Simulation summary

Crystal; Space group; System; Theory; Result
YZr9O20 (yttrium zirconium oxide); #1; -; HSE06; calculated fundamental gap including spin–orbit effects 2.19 eV
Pt-Ga-Al compound Pt6GaAl; #225; -; r²SCAN, with independent particles; "193 nm k value of the film 1.55; index of refraction of the film at 193 nm 1.80"
Nb2V4O9 (niobium vanadium oxide); #165; -; r²SCAN+U; "ρ 5.40 g/cm³; energy above the lowest-energy combination of other phases 31 meV/atom"
Nb6V3O11 (niobium vanadium oxide); #8; -; r²SCAN+U; bulk modulus B 194 GPa
La-Mg-Zn compound LaMg11Zn; #12; -; r2SCAN; "ρ 2.60 g/cm³; energy above the lowest-energy combination of other phases 2 meV/atom; cohesive energy 1.96 eV atom⁻¹; N(EF) 0.36 per eV per atom"
CuReO4; P3121; temperature: 300; Boltzmann equation in PET-MAD, on a structure that the potential relaxed and DFT didn't; MLIP-BTE average phonon linewidth normalized by frequency at 300 K 39.30 %
AsGe2P; #160; -; HSE06; magnetic moment per atom 0.00 μB per atom
Y-Ru-Ir-Sn compound YRuIrSn; #216; -; PBEsol; "ρ 11.88 g/cm³; energy above the lowest-energy combination of other phases 166 meV/atom; N(EF) 0.09 per eV per atom"